Computed values

gas-phase ligand exchange CpRu(CO)2Et + GeH4 → CpRu(CO)2H + GeH3CH2CH3 by PW6B95-D3(BJ)//ωB97X-D3(BJ) (remark: not checked against measurements; part of the path wasn't followed, so the barrier may be higher) => activation enthalpy at 298 K relative to the separated reactants on the singlet surface 185.2 kJ mol⁻¹
protonolysis reaction Sn(CH3)2(NH2)2(g) + NH3(g) → Sn(CH3)(NH2)3(g) + CH4(g) by PW6B95-D3(BJ)//ωB97X-D3(BJ) (remark: the same calculation in ωB97M-V missed its lab check on activation energies) => activation enthalpy at 298 K relative to the separated reactants on the singlet surface 155.8 kJ mol⁻¹
protonolysis reaction TiBr4(g) + CH3CH2OH(g) → Ti(CH3CH2O)Br3(g) + HBr(g) by PBE0-D3(BJ)//ωB97X-D3(BJ) (remark: the same calculation in ωB97M-V missed its lab check on activation energies) => activation enthalpy at 298 K relative to the separated reactants on the singlet surface 9.3 kJ mol⁻¹
vapor-phase conversion of RhCl3 to Rh(N(CH3)2)Cl2 by ligand exchange with SiH3N(CH3)2 (byproduct SiH3Cl) by PBE0-D3(BJ)//ωB97X-D3(BJ) (remark: not checked against measurements; a ground state's spin is unsure) => Δ‡H at 298 K (triplet PES, referenced to separated reactants) -73.6 kJ mol⁻¹
protonolysis reaction Ti(NH2)2Cl2(g) + NH3(g) → Ti(NH2)3Cl(g) + HCl(g) by PBE0-D3(BJ)//ωB97X-D3(BJ) (remark: the same calculation in ωB97M-V missed its lab check on activation energies; the saddle lies below the separated products) => activation enthalpy at 298 K relative to the separated reactants on the singlet surface 47.1 kJ mol⁻¹
homogeneous gas reaction in which CuI oxidatively adds H2O to afford CuH(OH)I by CCSD(T)//ωB97X-D3(BJ) (remark: the same calculation in ωB97M-V missed its lab check on activation energies; a large T1 diagnostic; part of the path wasn't followed, so the barrier may be higher; its basis overbinds saddles with such heavy atoms, so the barrier is probably too low) => Δ‡H at 298 K (triplet PES, referenced to separated reactants) 302.8 kJ mol⁻¹
the gas-phase reaction HfCp2Cl2 + Si(OSiH3)3 → HfCp2Cl + SiCl(OSiH3)3, second reactant: a molecular model of an E′ centre, which is a threefold Si with an unpaired electron; surface modeled: silica by PBE0-D3(BJ)//ωB97X-D3(BJ) (remark: not checked against measurements; strong spin-orbit coupling is left out) => ΔH‡(298 K) relative to separated reactants on the doublet surface -2.5 kJ mol⁻¹
protonolysis reaction RuCl4 + (CH3)2NNH2 → Ru(CH3N(CH3)NH)Cl3 + HCl in the gas phase by ωB97M-V//ωB97X-D3(BJ) (remark: this method missed its lab check on activation energies; the saddle lies below the separated products; a ground state's spin is unsure) => activation enthalpy at 298 K relative to the separated reactants on the singlet surface -74.0 kJ mol⁻¹
vapor-phase protolysis WOCl4 + CH3C(O)OH -> WO(CH3C(O)O)Cl3 + HCl by r2SCAN-D4//ωB97X-D3(BJ) (remark: the same calculation in ωB97M-V missed its lab check on activation energies) => activation enthalpy at 298 K relative to the separated reactants on the singlet surface -16.6 kJ mol⁻¹
the gas-phase abstraction Rh(EtCp)(CO)2 + H → Rh(cyclo[C(CHCH3)CHCHCHCH])(CO)2 + H2 by r2SCAN-D4//ωB97X-D3(BJ) (remark: the same calculation in ωB97M-V missed its lab check on activation energies) => ΔH‡(298 K) relative to separated reactants on the doublet surface -9.3 kJ mol⁻¹
protonolysis reaction BI2CH3(g) + HI(g) → BI3(g) + CH4(g) by PBE0-D3(BJ)//ωB97X-D3(BJ) (remark: the same calculation in ωB97M-V missed its lab check on activation energies) => activation enthalpy at 298 K relative to the separated reactants on the singlet surface 93.2 kJ mol⁻¹
homogeneous gas reaction in which BHCl2 and SiH4 swap ligands to yield BH2Cl and SiH3Cl by r2SCAN-D4//ωB97X-D3(BJ) (remark: not checked against measurements) => activation enthalpy at 298 K relative to the separated reactants on the singlet surface 75.8 kJ mol⁻¹
the gas-phase ligand exchange WBr5 + SiH2Cl2 → WBr4Cl + SiH2BrCl by PW6B95-D3(BJ)//ωB97X-D3(BJ) (remark: not checked against measurements; strong spin-orbit coupling is left out) => ΔH‡(298 K) relative to separated reactants on the doublet surface 52.4 kJ mol⁻¹
homogeneous gas reaction in which SiHBr3 and AlH3 swap ligands to yield SiH2Br2 and AlH2Br by ωB97M-V//ωB97X-D3(BJ) (remark: not checked against measurements) => activation enthalpy at 298 K relative to the separated reactants on the singlet surface 7.0 kJ mol⁻¹
protonolysis reaction SiCl3I(g) + HI(g) → SiCl2I2(g) + HCl(g) by r2SCAN-D4//ωB97X-D3(BJ) (remark: the same calculation in ωB97M-V missed its lab check on activation energies) => activation enthalpy at 298 K relative to the separated reactants on the singlet surface 157.9 kJ mol⁻¹
the gas-phase protolysis SiH2FN(CH3)2 + HF → SiHF2N(CH3)2 + H2 by PBE0-D3(BJ)//ωB97X-D3(BJ) (remark: the same calculation in ωB97M-V missed its lab check on activation energies) => activation enthalpy at 298 K relative to the separated reactants on the singlet surface 92.2 kJ mol⁻¹